compound, space group, case, method, solution enthalpy ΔH_sol of dysprosium [eV], heat of solution of dysprosium at its solubility limit [eV], Dy impurity relaxation volume Ω_rel [Å³]
Ti2SiC, P63/mmc, dilute Dy solute, r2SCAN, 0.00, 1.72, 12.1